formula, symmetry, case, theory, result
beryllium perrhenate, "P3̄m1, No. 164", -, vdW-DF3-opt2, calculated density 5.51 g cm⁻³; formation energy with respect to competing phases 33 meV atom⁻¹
TaMoCN, "P3m1, No. 156", (101̄2) surface plane, r²SCAN, surface energy per unit area 3.2 J/m²
Zr₈N₇, "C2/m, No. 12", -, r²SCAN, calculated density 7.11 g cm⁻³; formation energy with respect to competing phases 1 meV atom⁻¹; energy of cohesion 7.11 eV per atom; DOS(E_F) 0.30 per eV per atom
PtAu4, I4/mmm, (001) surface, r²SCAN, surface energy per unit area 1.1 J/m²
Mg₂TiAlB₈, "P6/mmm, No. 191", -, r²SCAN, average volume per atom 9 A^3/atom
Sc₂TaB₆, "P6/mmm, No. 191", -, r²SCAN, calculated density 6.44 g cm⁻³; formation energy with respect to competing phases 30 meV atom⁻¹; energy of cohesion 6.83 eV per atom; DOS(E_F) 0.17 per eV per atom
RbPt₂Cd₃, "Cmcm, No. 63", -, r²SCAN, intrinsic resistivity at 300 K 41 μΩ·cm
Li₂YAlS₄, "I4̄2m, No. 121", -, r²SCAN, magnetic moment 0.0 μ_B/atom
CrFeB4, Pmmn, (100) surface, r²SCAN, electron work function 4.6 eV
Nd₁₄Cu₂P₆S₇, "Pmmm, No. 47", -, r²SCAN, width of the photon-energy range with indefinite permittivity 0.00 eV; C* 8; lightness L* 57; a* (CIE 1976 L*a*b*) 8; CIELAB b* 0.0; plasma energy (minimum over polarisation directions) 1.47 eV
scandium oxyiodide, "I4/m, No. 87", -, r2SCAN+rVV10, E_form -2.7 eV per atom
TaW₃, "Immm, No. 71", (001) surface plane, r²SCAN, surface energy per unit area 3.4 J/m²